Simulation summary

At the LAK level, Li2HOCl (Pnma) (remark: doubtful) shows a direction-averaged hole mass m_h (harmonic mean) of 3.961 m_0. At the PBE+rVV10L level, Li2MnCoP2 (P-4m2) (+0.5% biaxial strain in the (001) plane) shows a DOS near E_F (about ±0.2 eV) of 0.544 states/eV per atom, an E_strain of 0.359 meV per atom and an average of the two in-plane principal stresses (tension taken as positive) of 0.899 GPa. According to PET-OMAD-S+D3(BJ) (machine-learned potential), ScBi2SbS6 (R3m) has a volume per atom of 22 Å³ per atom. According to DFT-PBEsol, Y2GaN3 (I4/mmm) has a single-crystal elastic constant C13 of 108.7 GPa, a single-crystal elastic constant C33 of 302.9 GPa, a single-crystal elastic constant C44 of 106.1 GPa, a Poisson's ratio (Voigt–Reuss–Hill average) of 0.232, a polycrystalline longitudinal sound velocity of 7.065 km/s and a speed of sound (shear waves, polycrystal) of 4.172 km/s. At the DFT-PBEsol level, Al2TeS (Fmmm) (at 2 GPa) shows a DOS near E_F (about ±0.2 eV) of 0.131 states/eV per atom. At the DFT-PBEsol level, wurtzite indium(III) nitride (P63mc) (+1% biaxial strain in the (0001) plane) shows an E_strain of 2.214 meV per atom and an average of the two in-plane principal stresses (tension taken as positive) of 2.417 GPa. According to MACE-MPA-0 (machine-learned potential), MgCd2Sn3O6 (P3m1) has a lowest Γ-point phonon frequency excluding acoustic modes (imaginary reported as negative) of -35.56 1/cm. At the PBE+D3(BJ) level, AuO4I (I-42m) (remark: doubtful) shows a ΔE_f of 0.1 eV atom⁻¹. According to AM05, PtNi2GeSi2 (Pm) (remark: doubtful: it includes the strain energy of another functional's geometry) has a ΔE_f of -0.5 eV atom⁻¹. At the MACE-MPA-0 (machine-learned potential) level, Pt2Ni2SiGe3 (Pm) (remark: without LO-TO splitting) shows a maximum zone-center phonon frequency (no LO-TO splitting) of 310 1/cm. At the DFT-PBEsol level, Pt2Ni2GeSi3 (Pm) (+1% uniaxial strain along [100]) shows a volume per atom of 14 Å³ per atom. According to PET-MAD-S 1.6 (machine-learned potential), Sn2GeSi5 (Cm) has a lowest Γ-point phonon frequency excluding acoustic modes (imaginary reported as negative) of 76.52 1/cm. At the revPBE level, MgSnO2 (P-6m2) (on the lattice of MgZnO2) shows a DOS near E_F (about ±0.2 eV) of 0.175 states/eV per atom and an average Fermi velocity of 3.977 10⁵ m/s. According to SCAN, HfZr2NbO8 (Pmm2) (+3% uniaxial strain along [100], other dimensions held) (remark: doubtful) has a DOS near E_F (about ±0.4 eV) of 0.251 states/eV per atom. At the DFT-HSE06 level, tantalum mononitride (P63mc) (on the lattice of WN) (remark: doubtful: the gap is so narrow that the bands may be crossed or inverted) shows a calculated minimum vertical band gap of 0.149 eV. According to DFT (LDA), Li2Hf2O5 (P4/mmm) (remark: without LO-TO splitting) has a maximum zone-center phonon frequency (no LO-TO splitting) of 869 1/cm.